| Formula | Space group | Case | Method | Remark | Result |
|---|---|---|---|---|---|
| LaRhCoAs2 | P4/nmm | - | PBEsol+DMFT | - | largest local d moment surviving at long times in the paramagnet 0.139 Bohr magnetons; largest instantaneous d-shell magnetic moment 1.377 Bohr magnetons |
| Mg₂FeGa₃ | Cmcm | (110) surface plane, 9.0 Å film | GGA-PBEsol | - | surface energy σ 0.95 J m⁻² |
| CeRuAsO | P4/nmm | - | HSE06 hybrid DFT | - | density of states N(E) averaged over approximately E_F ± 0.2 eV 0.182 states/eV per atom; spin polarization near E_F 11.45 %; largest local magnetic moment (spin contribution) 0.857 Bohr magnetons |
| BaMnIrAs₂ | I-4m2 | neutral Mn-on-Ir antisite, 25-atom cell, from the pure elements | mBEEF | not the ground state; doubtful: it includes the strain energy of another functional's geometry | energy of formation -0.26 eV |